Calculated properties

1. UFe2Ge2 (I4/mmm, no. 139): DFT-r2SCAN bare Drude plasma energy 3.70 eV, smallest eigenvalue of the unscreened plasma frequency tensor 3.49 eV, lowest plasmon energy ħω_pl 16.55 eV, solar absorptance α$_{s}$ (opaque) 47 %, visible light transmittance of a 10 nm film 30 %, width of the photon-energy range with hyperbolic dispersion 0.00 eV
2. La$_{4}$BiAsTe$_{2}$ (P2/m, no. 10): r2SCAN+rVV10 bare Drude plasma energy 3.35 eV, smallest eigenvalue of the unscreened plasma frequency tensor 3.22 eV, lowest plasmon energy ħω_pl 1.25 eV, extent of the optically clear region above the plasmon energy 0.00 eV, solar absorptance α$_{s}$ (opaque) 64 %, visible light transmittance of a 10 nm film 53 %
3. YMgAgGa (F-43m, no. 216): DFT-r2SCAN bare Drude plasma energy 5.32 eV, lowest plasmon energy ħω_pl 12.70 eV, solar absorptance α$_{s}$ (opaque) 42 %, visible light transmittance of a 10 nm film 24 %, ⟨ε$_{2}$^inter⟩ (800–2500 nm) 21
4. Y$_{3}$RhPd$_{2}$In$_{2}$Sn (Amm2, no. 38): DFT-r2SCAN bare Drude plasma energy 3.37 eV, smallest eigenvalue of the unscreened plasma frequency tensor 2.71 eV, lowest plasmon energy ħω_pl 13.12 eV, solar absorptance α$_{s}$ (opaque) 48 %, visible light transmittance of a 10 nm film 26 %, width of the photon-energy range with hyperbolic dispersion 0.00 eV
5. Mg$_{4}$RuGa$_{5}$ (I4mm, no. 107): DFT-r2SCAN bare Drude plasma energy 3.77 eV, smallest eigenvalue of the unscreened plasma frequency tensor 3.40 eV, lowest plasmon energy ħω_pl 13.98 eV, plasmonic quality factor −ε$_{1}$/ε$_{2}$ at 633 nm 0.25, solar absorptance α$_{s}$ (opaque) 35 %, visible light transmittance of a 10 nm film 14 %
6. Sr$_{2}$MgPd$_{3}$As$_{4}$ (P-4m2, no. 115): DFT-r2SCAN bare Drude plasma energy 3.65 eV, smallest eigenvalue of the unscreened plasma frequency tensor 2.22 eV, lowest plasmon energy ħω_pl 13.63 eV, plasmonic quality factor −ε$_{1}$/ε$_{2}$ at 633 nm 0.53, solar absorptance α$_{s}$ (opaque) 46 %, visible light transmittance of a 10 nm film 64 %
7. MgZrCu (I4mm): DFT-r2SCAN bare Drude plasma energy 5.04 eV, smallest eigenvalue of the unscreened plasma frequency tensor 4.40 eV, lowest plasmon energy ħω_pl 13.61 eV, solar absorptance α$_{s}$ (opaque) 43 %, visible light transmittance of a 10 nm film 33 %, width of the photon-energy range with hyperbolic dispersion 0.00 eV
8. SrIn5Ga2 (Immm): DFT-r2SCAN bare Drude plasma energy 5.53 eV, smallest eigenvalue of the unscreened plasma frequency tensor 3.87 eV, lowest plasmon energy ħω_pl 11.19 eV, plasmonic quality factor −ε$_{1}$/ε$_{2}$ at 633 nm 0.53, solar absorptance α$_{s}$ (opaque) 26 %, visible light transmittance of a 10 nm film 12 %